Computed values

| crystal | case | functional | remark | c-axis longitudinal speed of sound under open-circuit conditions [km s⁻¹] |
|---|---|---|---|---|
| wurtzite ZnO with Si on 2.08% of the cation sites and compensating vacancies on 2.08% of the cation sites | stress-free, one quasi-random Zn46SiO48 cell | HSE06 | not checked against measurements | 6.33 |
| wurtzite GaN with Sc on 50% of the cation sites | (0001) film at +2% biaxial strain, one quasi-random Ga24Sc24N48 cell | r2SCAN+rVV10 | not checked against measurements | 6.66 |